{"formula": "orthorhombic LaTiNO2", "sg": "Pmma", "xc": "DFT-r2SCAN", "enthalpy of formation [eV atom⁻¹]": -3.0}
{"formula": "monoclinic C8H4As2", "sg": "P2_1/c", "case": "under an applied pressure of 3 GPa", "xc": "HSE06+D3(BJ)", "remark": "doubtful", "calculated direct band gap [eV]": 1.274}